Computed values

| Formula | System | Method | Remark | Result |
|---|---|---|---|---|
| isolated slab with 6 metal-atom layers built from bulk antipolar Pbca Hf0.5Zr0.5O2 in the (001) orientation | bare slab biaxially strained by +1.5%, Hf and Zr on alternating cation planes, indices based on a 10.0 × 5.2 × 5.1 Å unit cell | r²SCAN+rVV10 | not checked against measurements | average Bader charge on the cations of cation plane 1, counting inwards from the surface (mean of the two sides) 2.58 e; average Bader charge on the cations of cation plane 2, counting inwards from the surface (mean of the two sides) 2.66 e; average Bader charge on the cations of cation plane 3, counting inwards from the surface (mean of the two sides) 2.67 e |
| M-phase (P21/c) HfO2 (111) film with 2 layers of metal ions and vacuum on both sides | 4 H2O adsorbed on each surface per 49 Å² cell | r²SCAN+rVV10 | not checked against measurements | average Bader charge on the cations of cation plane 1, counting inwards from the surface (mean of the two sides) 2.66 e |
| M-phase (P21/c) ZrO2 (011) film with 8 layers of metal ions and vacuum on both sides | 4 H2O adsorbed on each surface per 38 Å² cell | r²SCAN+rVV10 | not checked against measurements | average Bader charge on the cations of cation plane 1, counting inwards from the surface (mean of the two sides) 2.70 e; average Bader charge on the cations of cation plane 2, counting inwards from the surface (mean of the two sides) 2.68 e; average Bader charge on the cations of cation plane 3, counting inwards from the surface (mean of the two sides) 2.67 e; average Bader charge on the cations of cation plane 4, counting inwards from the surface (mean of the two sides) 2.67 e |